Simulation summary

1. ScYN2 [R3m]: PET-OMAD-S (machine-learned potential) VRH shear modulus G 36.77 GPa, aggregate Young's modulus Y (VRH) 100.6 GPa, c11 184.0 GPa, c12 99.39 GPa, c13 92.17 GPa, c33 201.7 GPa
2. GaBP2 [P-4m2, no. 115]: GGA-PBEsol VRH shear modulus G 83.76 GPa, aggregate Young's modulus Y (VRH) 202.9 GPa, c11 234.8 GPa, c12 34.29 GPa, c13 72.55 GPa
3. NaLaS2 [R-3m, no. 166]: PET-OMAD-S (machine-learned potential) VRH shear modulus G 20.09 GPa, aggregate Young's modulus Y (VRH) 54.55 GPa, c11 97.70 GPa, c12 52.38 GPa, c13 48.49 GPa, c33 83.44 GPa
4. Al3NAs2 [I-4m2, no. 119]: GGA-PBEsol VRH shear modulus G 46.53 GPa, aggregate Young's modulus Y (VRH) 120.0 GPa, c11 179.3 GPa, c12 56.29 GPa, c13 72.80 GPa
5. GaAl2P2Sb [I-4m2, no. 119]: GGA-PBEsol VRH shear modulus G 39.26 GPa, aggregate Young's modulus Y (VRH) 99.70 GPa, c11 133.4 GPa, c12 28.98 GPa, c13 53.66 GPa
6. HfZrCAs [P3m1]: SevenNet-l3i5 (machine-learned potential) (remark: doubtful: it relaxed to a cell whose proportions differ from the given one's by over 8%) VRH shear modulus G 55.91 GPa, aggregate Young's modulus Y (VRH) 151.2 GPa, c11 249.9 GPa, c12 125.5 GPa, c13 136.6 GPa, c33 236.8 GPa
7. rock-salt NaCl [Fm-3m]: PET-OMAD-S (machine-learned potential) VRH shear modulus G 15.34 GPa, aggregate Young's modulus Y (VRH) 38.25 GPa, c11 53.77 GPa, c12 10.94 GPa, c44 12.23 GPa, ν_VRH 0.247 [experiment: shear modulus 14.71 GPa (300 K), Young's modulus 40.1 GPa, C11 49.47 GPa (cubic, single crystal, 298 K), C12 12.4 GPa (rock-salt, single crystal, 298 K), C44 12.78 GPa (single crystal, 270 K), Poisson's ratio 0.255 (rock salt, 295 K, Hill average of measured single-crystal constants, ultrasonic pulse)]
8. CaMg2N2 [P-3m1, no. 164], (0001) in-plane biaxial strain of -0.8%: GGA-PBEsol VRH shear modulus G 78.82 GPa, aggregate Young's modulus Y (VRH) 191.6 GPa, c11 231.6 GPa, c12 73.41 GPa, c13 59.01 GPa
9. RbScS2 [R-3m, no. 166]: GGA-PBEsol VRH shear modulus G 32.52 GPa, aggregate Young's modulus Y (VRH) 80.77 GPa, c11 96.82 GPa, c12 27.59 GPa, c13 29.31 GPa
10. KBiS2 [R-3m, no. 166]: GGA-PBEsol VRH shear modulus G 24.57 GPa, aggregate Young's modulus Y (VRH) 61.70 GPa, c11 81.06 GPa, c12 22.76 GPa, c13 26.79 GPa
11. Li4Zn4AsP3 [P-43m]: PET-OMAD-S (machine-learned potential) VRH shear modulus G 49.86 GPa, aggregate Young's modulus Y (VRH) 119.1 GPa, ω_max(Γ) of the simulation cell 399.4 cm-1, ΔE_mix vs. F-43m LiZnP and F-43m LiZnAs 3.752 meV/atom, ν_VRH 0.194, aggregate compressional wave velocity V_P 5.697 km/s
12. B2 CsCl: PET-OMAD-S (machine-learned potential) VRH shear modulus G 10.53 GPa, aggregate Young's modulus Y (VRH) 26.43 GPa, c11 36.80 GPa, c12 8.63 GPa, c44 8.65 GPa, ν_VRH 0.256 [experiment: shear modulus 10.14 GPa (CsCl type, 286 K, Hill average from single-crystal constants, ultrasonic pulse), Young's modulus 25 GPa, C11 36.6 GPa (cubic, single crystal, 298 K), C12 9.2 GPa (CsCl structure, single crystal, 298 K, adiabatic, ultrasonic), C44 8.04 GPa (CsCl type, single crystal, 298 K), Poisson's ratio 0.27 (cubic, polycrystal, 293 K)]
13. wurtzite BN: PET-OMAD-S (machine-learned potential) VRH shear modulus G 360.6 GPa, aggregate Young's modulus Y (VRH) 813.9 GPa, c11 881.5 GPa, c12 163.6 GPa, c13 47.19 GPa, c33 1008 GPa [experiment: BN (cubic, F-43m): shear modulus 409 GPa; BN (hexagonal, P63/mmc): Young's modulus 33.78 GPa (ceramic, 298 K, hot-pressed, perpendicular to pressing)]
14. Ga4As3Sb [P3m1, no. 156]: GGA-PBEsol VRH shear modulus G 37.21 GPa, aggregate Young's modulus Y (VRH) 93.35 GPa, c11 116.1 GPa, c12 42.56 GPa, c13 27.95 GPa, c33 141.2 GPa
15. Ta2VN3 [P-6, no. 174]: GGA-PBEsol VRH shear modulus G 179.1 GPa, aggregate Young's modulus Y (VRH) 449.6 GPa, c11 525.3 GPa, c12 224.0 GPa, c13 146.5 GPa, c33 668.9 GPa
16. Al2ScInN4 [R-3m, no. 166]: PET-MAD-S 1.6 (machine-learned potential) VRH shear modulus G 151.8 GPa, aggregate Young's modulus Y (VRH) 372.2 GPa, c11 450.6 GPa, c12 133.5 GPa, c13 89.50 GPa, c33 511.0 GPa